First-principles data

ordered NaI<sub>0.8</sub>Br<sub>0.2</sub> (I4/mmm)
functional: r²SCAN shifted to the HSE06 gap with spin–orbit coupling
refractive index at 589 nm (across c): 1.87
refractive index at 589 nm (along c): 1.86

LiSrAuS<sub>2</sub> (P2/c)
functional: r²SCAN shifted to the HSE06 gap
refractive index at 589 nm (nearly perpendicular to the ab plane): 2.28
refractive index at 589 nm (along b): 2.50
refractive index at 589 nm (at 5° from a): 2.51

NaLa(NH<sub>2</sub>)<sub>4</sub> (Cc)
functional: r²SCAN shifted to the HSE06 gap
refractive index at 589 nm (at 7° from c): 1.71
refractive index at 589 nm (nearly perpendicular to the bc plane): 1.73
refractive index at 589 nm (along b): 1.74

Ag<sub>2</sub>PbF<sub>6</sub> (P-1)
functional: r²SCAN+rVV10 shifted to the HSE06 gap
refractive index at 589 nm (at 9° from b): 1.71
refractive index at 589 nm (nearly perpendicular to the ab plane): 2.49
refractive index at 589 nm (at 3° from a): 4.20

Rb<sub>2</sub>LiRhH<sub>6</sub> (P-3m1)
functional: r²SCAN shifted to the HSE06 gap
refractive index at 589 nm (across c): 1.79
refractive index at 589 nm (along c): 1.85

AgW3O9F (Cc)
functional: r²SCAN shifted to the HSE06 gap
refractive index at 589 nm (at 42° from c): 2.28
refractive index at 589 nm (at 17° from a): 2.48
refractive index at 589 nm (along b): 2.49

PrBr2Cl (P21/m)
functional: r²SCAN+rVV10 shifted to the HSE06 gap
refractive index at 589 nm (at 28° from a): 2.05
refractive index at 589 nm (at 54° from c): 2.09
refractive index at 589 nm (along b): 2.11

K2BeS2 (Ibam)
functional: r²SCAN shifted to the HSE06 gap
refractive index at 589 nm (along a): 1.95
refractive index at 589 nm (along b): 1.95
refractive index at 589 nm (along c): 2.00